Computed values

transition-state theory on HSE06-D3(BJ)//r2SCAN+rVV10 predicts that the reaction O-Sn(OMe)3* + NH3 → O-Sn(NH2)(OMe)2* + MeOH (co-reactant's ligand exchange; following O-H* + Sn(OMe)4 → O-Sn(OMe)3* + MeOH; the grafted Sn is bonded to one O and one OH of the surface) on α-cristobalite SiO2(101) with 4.9 single silanols per nm² (1.63 nm² cell) (remark: r2SCAN+rVV10 missed its lab check on barriers; the products lie above the transition state) has a log10 of the rate constant of crossing the barrier in s⁻¹ (from the adsorbed state, 100 °C) of 6.6, a log10 of the rate constant of crossing the barrier in s⁻¹ (from the adsorbed state, 200 °C) of 8.0, a log10 of the rate constant of crossing the barrier in s⁻¹ (from the adsorbed state, 300 °C) of 8.8 and a log10 of the rate constant of crossing the barrier in s⁻¹ (from the adsorbed state, 400 °C) of 9.5.